Simulation summary

According to r²SCAN+rVV10 with HSE06 band edges, cubic Ar(111) on top of rhombohedral SrNiF6(10-10) has an E_v(film) - E_v(substrate) of -0.0257 eV and an E_c(film) - E_c(substrate) of 6.55 eV.
At the r²SCAN+rVV10 level, tetragonal Mo2B(001) with a cubic Ir(100) overlayer shows an interfacial work of separation of 7.05 J/m2, a shortest distance across the interface of 2.60 Å and a work function of the film minus that of the substrate of 0.760 eV.
According to r²SCAN+rVV10, orthorhombic SrZrO3(010) with a cubic Al(100) overlayer (remark: this method failed a lab check: work of separation) has an interfacial work of separation of 1.31 J/m2.
According to r2SCAN meta-GGA, delta3-molybdenum mononitride has a mass density of 9.09 g/cm3, a crystal binding energy relative to isolated atoms of 5.72 eV per atom and a total density of states (TDOS) at E_F of 0.34 per eV per atom. In the lab, MoN (hexagonal) shows a density of 9.2 g/cm³ (298 K).
According to r²SCAN+rVV10, orthorhombic Ni2Si(001) with a tetragonal TiAl3(112) overlayer has an interfacial work of separation of 3.48 J/m2, a shortest distance across the interface of 2.35 Å and a work function of the film minus that of the substrate of -0.326 eV.
According to r²SCAN+rVV10, Fm-3m Ir(111) on P4/mmm FePd(101) has an interfacial work of separation of 4.81 J/m2, a shortest distance across the interface of 2.63 Å and a work function of the film minus that of the substrate of 0.929 eV.
At the HSE06 with spin–orbit coupling level, the In0.5Ga0.5As–InAs0.125P0.875 heterointerface grown on InP(001) shows an E_c(second layer) - E_c(first layer) of 0.231 eV, an E_v(first layer) - E_v(second layer) of 0.351 eV, a calculated energy gap of the first layer of 0.652 eV and a calculated energy gap of the second layer of 1.23 eV.
At the r²SCAN+rVV10 level, cubic Ca3BiN(110) with a cubic Rh(110) overlayer (remark: this method failed a lab check: work of separation) shows an interfacial work of separation of 2.47 J/m2.
At the r²SCAN+rVV10 with HSE06 band edges level, Pm-3m BaSnO3(110) on P42/mnm Bi2MgO6(110) shows an E_v(film) - E_v(substrate) of -0.000877 eV and an E_c(film) - E_c(substrate) of 1.51 eV.
At the r²SCAN+rVV10 level, hexagonal ZnO(0001)A with a trigonal MgBr2(0001) overlayer shows an interfacial work of separation of 0.533 J/m2, a shortest distance across the interface of 1.94 Å and an interface dipole potential of 0.958 eV.
According to r²SCAN+rVV10, orthorhombic YScO3(001) with a cubic FeCo(110) overlayer has a shortest distance across the interface of 1.89 Å and an interface dipole potential of 1.48 eV.
According to r²SCAN with HSE06 band edges, a Li contact on AlP(001) (remark: this method failed a lab check: a barrier's change between two contacts on one III–V crystal; this method failed a lab check: a barrier's change between two nitrides or other such compounds on Si or Ge) has an n-type Schottky barrier height of 0.00326 eV and a p-type Schottky barrier height of 2.25 eV.
At the DFT (PBEsol) level, NaTh2B3N6 (space group C2/c) shows a rigidity modulus of 57 GPa and a Young's modulus E of 151 GPa.
At the r²SCAN+rVV10 level, trigonal Sm2O2Se(01-11) with a cubic Li2Te(111) overlayer, fit 2 shows an interfacial work of separation of 0.675 J/m2, a shortest distance across the interface of 1.87 Å and an interface dipole potential of -0.109 eV.
At the r²SCAN+rVV10 level, P6/mmm NbAu2(11-20) on Pm-3m Mg3NF3(100) shows a shortest distance across the interface of 2.00 Å and an interface dipole potential of 1.98 eV.
At the r²SCAN+rVV10 level, tetragonal CuGaS2(101) with a monoclinic TiS3(10-1) overlayer shows an interfacial work of separation of 0.415 J/m2, a shortest distance across the interface of 2.23 Å and an interface dipole potential of -0.269 eV.
According to r²SCAN+rVV10, rhombohedral Al2O3(0001) with a trigonal PtS2(0001) overlayer has an interfacial work of separation of 0.493 J/m2, a shortest distance across the interface of 2.56 Å and an interface dipole potential of -0.345 eV.
At the r²SCAN+rVV10 level, tetragonal MgTa2O6(101) with a cubic HoRh(110) overlayer (remark: this method failed a lab check: work of separation) shows an interfacial work of separation of 1.80 J/m2.
According to r²SCAN+rVV10 with HSE06 band edges, cubic Na2O(110) on top of cubic SiGe(110) has an E_v(film) - E_v(substrate) of -3.54 eV and an E_c(film) - E_c(substrate) of -0.956 eV.
According to r²SCAN+rVV10 with HSE06 band edges, P42/mnm RuO2(100) on P-6m2 GaSe(0001), fit 2 (remark: this method failed a lab check: a barrier's change between two metals on one substrate) has an n-type Schottky barrier height of 1.63 eV and a p-type Schottky barrier height of 0.147 eV.
According to r²SCAN+rVV10 with HSE06 band edges, a cubic MgAu(100) contact to cubic MgO(100) (remark: this method failed a lab check: a barrier's change between two metals on one substrate) has an n-type Schottky barrier height of 4.09 eV and a p-type Schottky barrier height of 2.61 eV.
At the r²SCAN+rVV10 level, orthorhombic Ag3PS4(010) with a trigonal MgCl2(0001) overlayer shows an interfacial work of separation of 0.197 J/m2, a shortest distance across the interface of 3.48 Å and an interface dipole potential of -0.156 eV.
At the r²SCAN+rVV10 with HSE06 band edges level, P4/nmm LaOCl(001) on P63/mmc MoSe2(0001) shows an E_v(film) - E_v(substrate) of -2.59 eV and an E_c(film) - E_c(substrate) of 1.61 eV.
According to r²SCAN+rVV10, P63mc GaN(11-20) on P63/mmc K3P(10-10) has an interfacial work of separation of 0.763 J/m2, a shortest distance across the interface of 2.43 Å and an interface dipole potential of 2.22 eV.